## Mn3Cu13(100) in #229
r2SCAN meta-GGA results
γ_surf: 1.6 J m⁻²

## TaCo4Ga3(114) in #139
r2SCAN meta-GGA results
γ_surf: 2.0 J m⁻²